Simulation summary

| formula | space group | functional | net moment [μB per atom] |
|---|---|---|---|
| KBa3Zr2Nb2O12 | P-4m2 | DFT-r2SCAN | 0.00 |